{"compound": "CH3C(C)C(C)CH2* + O* -> CH2C(C)C(C)CH2* + OH* on Ru (0001)", "method": "optB88-vdW//rev-vdW-DF2", "remark": "not checked against measurements", "reaction energy for separately adsorbed reactants and products [eV]": 0.78}
{"compound": "the reaction BH3* → BH2* + H* on Rh(111) precovered with 1.3 acac per nm²", "system": "1.57 nm² cell, acac: acetylacetonate", "method": "r2SCAN+rVV10//rev-vdW-DF2", "remark": "not checked against measurements; a bond is so stretched that an adsorbate may be little more than its pieces; the slab's lower magnetic state isn't used", "reaction energy for separately adsorbed reactants and products [eV]": -0.14}
{"compound": "reaction C2* → 2 C* on Si-terminated PtSi(011) (axes b < a < c)", "method": "optB88-vdW//rev-vdW-DF2", "remark": "not checked against measurements", "reaction energy for separately adsorbed reactants and products [eV]": 1.84}
{"compound": "Langmuir–Hinshelwood step TiCl2* + H* → TiCl* + HCl* on the Al-terminated (110) face of γ-TiAl", "method": "rev-vdW-DF2", "remark": "this method puts whole depositions too far uphill", "reaction energy for separately adsorbed reactants and products [eV]": 2.45}
{"compound": "TiN (100), bare", "system": "reaction Ru(chd)(CO)3 → Ru(chd)(CO)2* + CO* (Ru(chd)(CO)3 = tricarbonyl(1,3-cyclohexadiene)ruthenium) at a full inhibitor layer of pyridine (bound by pyridine → C5H4N* + ½ H2; 4.5 per nm²), 1.78 nm² surface unit cell", "method": "optB88-vdW//r2SCAN+rVV10", "remark": "not checked against measurements", "final-state energy with products adsorbed, relative to reactants at infinite separation [eV]": 0.84}
{"compound": "dissociation step *CH2C → *CH2 + *C on the Si-terminated (110) facet of Mo3Si", "method": "optB88-vdW//rev-vdW-DF2", "remark": "not checked against measurements", "reaction energy for separately adsorbed reactants and products [eV]": 1.16}
{"compound": "otherwise clean Si(111)-2×2 with adatoms", "system": "reaction Cl* + H* → HCl(g) (recombinative desorption) at an adatom and the nearest rest atom (Ge-Cl and Ge-H), surface cell area 1.54 nm²", "method": "r2SCAN+rVV10", "remark": "not checked against measurements", "reaction energy including product desorption [eV]": 1.65, "reaction energy with products still adsorbed [eV]": 1.65, "energy of desorption of the gaseous product [eV]": -0.01}
{"compound": "decomposition of the BF adsorbate to B and F adatoms on molybdenum (110)", "method": "RPBE//rev-vdW-DF2", "remark": "not checked against measurements", "reaction energy for separately adsorbed reactants and products [eV]": 0.55}
{"compound": "ligand detachment step on RuAl(100) with Al termination (Ru(CH3CH(CH2)CH3)Cl(CO)3* → RuCl(CO)3* + CH3CH(CH2)CH3*)", "method": "RPBE//rev-vdW-DF2", "remark": "this method puts whole depositions too far uphill", "reaction energy for separately adsorbed reactants and products [eV]": -0.75}
{"compound": "Ir(111) with 3.9×10¹⁴ cm⁻² O adsorbed on the terrace", "system": "etch step *IrO + *O → IrO2(g) (the Ir is an adatom, and takes O from the terrace), surface unit cell of 1.02 nm²", "method": "r2SCAN+rVV10", "remark": "not checked against measurements", "ΔE_rxn (to adsorbed products) [eV]": 0.34}
{"compound": "fluorosilicate glass (SiOF) with 7 atomic percent fluorine (model composition Si36F8O68)", "system": "reaction Si-F + NH3 → Si-NH2 + HF of one molecule with one Si-F bond, at one 1.58 Å bond picked for a low transition state, with the attacked Si bonded to F at 1.58, O at 1.60, O at 1.61 and O at 1.62 Å, and the leaving F to Si at 1.58 Å, the 2nd of 2 such", "method": "rev-vdW-DF2 on r2SCAN+rVV10 geometries", "remark": "the same calculation in r2SCAN+rVV10 missed its lab check on reaction energies; the glass is a bond-switching model", "net reaction energy (zero at infinitely separated molecule and glass, byproduct evolved as free gas, exothermic negative) [eV]": 0.66}
{"compound": "SnO2 with an amorphous structure", "system": "reaction Sn-O + HF → Sn-F + H-O of one molecule with one Sn-O bond, scission of a representative 2.25 Å bond, with 6 O around the attacked tin and 3 Sn around the leaving oxygen, whose other bonds lie 106° and 118° from it", "method": "rev-vdW-DF2 on r2SCAN+rVV10 geometries", "remark": "the same calculation in r2SCAN+rVV10 missed its lab check on reaction energies; a learned potential made the glass; other bonds change too; the search is unsure in glasses with a metal; the molecule splits at another bond first", "reaction energy relative to the gas-phase molecule and the pristine glass (negative = exothermic) [eV]": 0.93}
{"compound": "reaction Ti(CH3NCH2)(N(CH3)2)* → Ti(N(CH3)2)* + CH3NCH2* on Si-terminated TiSi(210) (axes b < c < a)", "method": "optB88-vdW//rev-vdW-DF2", "remark": "this method puts whole depositions too far uphill", "reaction energy for separately adsorbed reactants and products [eV]": 1.09}
{"compound": "clean W(110) surface", "system": "reaction C6H6 → C6H5* + H* (by C-H scission), 1.13 nm² surface unit cell", "method": "rev-vdW-DF2//r2SCAN+rVV10", "remark": "not checked against measurements", "final-state energy with products adsorbed, relative to reactants at infinite separation [eV]": -2.61}
{"compound": "reaction cyclo[CH(SiCl2)CHCHCHCH]* → cyclo[CH(SiCl)CHCHCHCH]* + Cl* on Si-terminated hexagonal MoSi2(10-11)", "method": "optB88-vdW//rev-vdW-DF2", "remark": "not checked against measurements", "reaction energy for separately adsorbed reactants and products [eV]": -0.37}
{"compound": "bare β-Si3N4(0001)", "system": "reaction Si2Cl6 → SiCl3* + SiCl3* (dissociative adsorption; SiCl3 = trichlorosilyl), 1.50 nm² surface cell", "method": "RPBE//r2SCAN+rVV10", "remark": "not checked against measurements; other bonds change too", "product energy relative to the isolated reactants [eV]": -2.50}
{"compound": "reaction Ni(iPr-dad)2* → Ni(CH3CH(CH3)NCHCHNC(CH3)CH3)(iPr-dad)* + H* on Ni/Si-terminated NiSi(111) precovered with 13.0 Si per nm²", "system": "1.54 nm² cell, iPr-dad: 1,4-diisopropyl-1,4-diazabutadiene", "method": "optB88-vdW//rev-vdW-DF2", "remark": "this method puts whole depositions too far uphill; the surface itself rearranges; the search may have missed a lower arrangement of the layer", "reaction energy for separately adsorbed reactants and products [eV]": -1.81}
{"compound": "Al(CH3)Cl(ads) → AlCl(ads) + CH3(ads) on Co(0001)", "method": "RPBE//rev-vdW-DF2", "remark": "this method puts whole depositions too far uphill", "reaction energy for separately adsorbed reactants and products [eV]": -0.03}
{"compound": "amorphous SiO2 network averaging 1/6 OH group per Si atom (model stoichiometry Si36O75H6)", "system": "reaction Si-O + HF → Si-F + H-O of one molecule with one Si-O bond, for one 1.61 Å Si–O bond chosen for its low-energy transition state, attacked Si coordinated by 4 O, leaving O by 2 Si, Si–O–Si angle 130°", "method": "r2SCAN+rVV10", "remark": "this method missed its lab check on reaction energies; the glass is a bond-switching model; the attacked bond doesn't fully break", "reaction energy relative to the gas-phase molecule and the pristine glass (negative = exothermic) [eV]": 0.16}
{"compound": "a-HfO2 slab with 6.7 surface OH per nm²", "system": "reaction O-H* + Hf(NMe2)4 → O-Hf(NMe2)3* + HNMe2 (Hf(NMe2)4 = tetrakis(dimethylamido)hafnium) at a full inhibitor layer of aniline (bound by aniline + OH* → C6H6N* + H2O; 4.2 per nm²), less one molecule per cell,, 1.19 nm² surface unit cell", "method": "rev-vdW-DF2//r2SCAN+rVV10", "remark": "not checked against measurements; a surface atom is drawn up, over an unknown barrier; one patch of a glass that a learned potential made", "final-state energy with products adsorbed, relative to reactants at infinite separation [eV]": -0.52, "reaction energy between isolated reactants and isolated products [eV]": -0.10}
{"compound": "splitting of chemisorbed TaCl2 into adsorbed TaCl and a chlorine adatom on Al-terminated Al3Ta(110)", "method": "r2SCAN+rVV10//rev-vdW-DF2", "remark": "this method puts whole depositions too far uphill", "reaction energy for separately adsorbed reactants and products [eV]": 0.37}
{"compound": "hydrogen-passivated (2×1) reconstruction of the germanium (001) surface, outside the reaction site", "system": "reaction Br* + H* → HBr(g) (recombinative desorption) at the two atoms of one dimer (Ge-Br and Ge-H), surface cell area 2.56 nm²", "method": "r2SCAN+rVV10", "remark": "not checked against measurements", "reaction energy including product desorption [eV]": 2.30, "reaction energy with products still adsorbed [eV]": 1.95, "energy of desorption of the gaseous product [eV]": 0.35}
{"compound": "dissociation of adsorbed COOH to adsorbed CO2 and H on Sc/Si-terminated ScSi(010) (unit cell with c < a < b)", "method": "r2SCAN+rVV10//rev-vdW-DF2", "remark": "not checked against measurements; the program warned about an electronic state", "reaction energy for separately adsorbed reactants and products [eV]": -1.35}
{"compound": "methylated a-SiO2 (SiOCH model) with 2.8 Si-CH3 and 1.4 OH per nm²", "system": "reaction OH* + MeSO3H → O3SMe* + H2O (MeSO3H = methanesulfonic acid), 1.45 nm² surface unit cell", "method": "ωB97M-V//r2SCAN+rVV10", "remark": "not checked against measurements; one patch of a glass that a learned potential made; the slab may have a lower form", "final-state energy with products adsorbed, relative to reactants at infinite separation [eV]": -0.69, "reaction energy between isolated reactants and isolated products [eV]": -0.31, "energy required to desorb the gaseous product [eV]": 0.37}
{"compound": "decomposition of adsorbed Al(iPr-amd)(C2H5) to adsorbed Al(C2H5) and adsorbed N,N'-diisopropylacetamidinate on the CoAl(110) surface terminated by both aluminum and cobalt", "system": "iPr-amd: N,N'-diisopropylacetamidinate", "method": "rev-vdW-DF2", "remark": "this method puts whole depositions too far uphill", "reaction energy for separately adsorbed reactants and products [eV]": -0.10}
{"compound": "SiOCN (amorphous, 11 at% H, model formula Si40O40N18C10H14)", "system": "reaction Si-N + HCl → Si-Cl + H-N of one molecule with one Si-N bond, 3-bond average, typical sites", "method": "PBE0-D3(BJ) on r2SCAN+rVV10 geometries", "remark": "the same calculation in r2SCAN+rVV10 missed its lab check on reaction energies; the glass is a bond-switching model; many such bonds gave no path; at some sites the attacked bond doesn't fully break", "reaction energy relative to the gas-phase molecule and the pristine glass (negative = exothermic) [eV]": 0.91}
{"compound": "Ta(110) with 4.9 Cl per nm² on its terrace", "system": "etch step *TaCl3 + *Cl → TaCl4(g) (the Ta is an adatom, and takes Cl from the terrace), 1.23 nm² cell", "method": "RPBE//r2SCAN+rVV10", "remark": "not checked against measurements", "reaction energy to the adsorbed product in its most stable configuration found [eV]": 0.04}
{"compound": "amorphous SiBCN with 8% H (modelled as Si28B24N54C8H10)", "system": "reaction Si-C + HBr → Si-Br + H-C of one molecule with one Si-C bond, lowest found in a search over such bonds", "method": "r2SCAN on r2SCAN+rVV10 geometries", "remark": "the same calculation in r2SCAN+rVV10 missed its lab check on reaction energies; the glass is a bond-switching model; this glass's gap and easiest reactions may be those of defects; the attacked bond doesn't fully break", "reaction energy relative to the gas-phase molecule and the pristine glass (negative = exothermic) [eV]": -2.30}
{"compound": "bare Cu(111)", "system": "reaction Ru(EtCp)2 → C14H17Ru* + H* (by C-H scission; Ru(EtCp)2 = bis(ethylcyclopentadienyl)ruthenium) at a full inhibitor layer of ethanol (bound by EtOH → C2H5O* + ½ H2; 4.7 per nm²), 1.48 nm² cell", "method": "optB88-vdW//r2SCAN+rVV10", "remark": "not checked against measurements; the inhibitors move aside, over an unknown barrier", "final-state energy with products adsorbed, relative to reactants at infinite separation [eV]": 0.37}
{"compound": "reaction AlI* → Al* + I* on Al-terminated θ-CuAl2(001)", "method": "optB88-vdW//rev-vdW-DF2", "remark": "this method puts whole depositions too far uphill", "reaction energy for separately adsorbed reactants and products [eV]": -0.20}
{"compound": "bare Si(100), with buckled dimers (p(2×2))", "system": "reaction SiH3Cl → SiH3* + Cl*, 1.18 nm² cell", "method": "rev-vdW-DF2//r2SCAN+rVV10", "remark": "not checked against measurements", "final-state energy with products adsorbed, relative to reactants at infinite separation [eV]": -2.15}
{"compound": "H loss from cyclic CH(SiH)CHCHCHCH* to cyclic CH(Si)CHCHCHCH* and adsorbed H on Si-terminated TaSi2(10-12)", "method": "optB88-vdW//rev-vdW-DF2", "remark": "not checked against measurements", "reaction energy for separately adsorbed reactants and products [eV]": -0.21}